SiO2(101) (α-cristobalite, single SiOH: 4.9 nm⁻²), C atom (in C6H19N3Sb; bonded to 3 H and N; C-N 1.45 Å; one of 4 alike) of reacted Sb(NMe2)3 (turned into C6H19N3Sb (with H from the slab, on O)), surface coverage 0.61 nm⁻²
functional: r2SCAN ΔSCF on r2SCAN+rVV10 geometries
remark: not checked against measurements; other products may be lower; less sure, as electrons probably drifted into a level that the hole pulls down
core-level C 1s binding-energy shift (relative to C bonded to 3 H and N in gaseous Sb(NMe2)3): 0.38 eV